| formula | symmetry | case | functional | remark | result |
|---|---|---|---|---|---|
| rutile titania | P42/mnm | missing O atom (VO), spin state with total moment 1 μB for defect charge +1 and 2 μB for defect charge 0 | HSE06 | depends on the cell's size; such energies were too low in their lab check | Franck-Condon photoionization energy for electron release from charge 0 1.16 eV |
| monoclinic hafnia | - | pair made of Ba incorporated on the Hf sublattice and F incorporated on the O sublattice (BaHf–FO), O sublattice position coordinated by 3 Hf atoms, mean separation 2.08 Å, total spin magnetization 1 μB (charge state -2), 0 μB (charge state -3) | r²SCAN | it has rearranged away from the named sites; one charge is never the lowest (negative U); one charge would lose its carrier to a band; such energies were too low in their lab check | Franck-Condon photoionization energy for electron release from charge -3 0.68 eV |